DFT results

Calculations on an unsupported (110) nanosheet comprising 8 cationic layers of orthorhombic Pca21-Hf0.5Zr0.5O2 (P along c, Hf and Zr ordered on alternate planes, F substituted for 1 O per 37 Å² on each face, 2 F per O removed) with HSE06 on r2SCAN+rVV10 geometries (remark: this method missed its lab check; the k-mesh can miss a band edge) yield an average bulk-referenced IP of the two surfaces of 9.12 eV.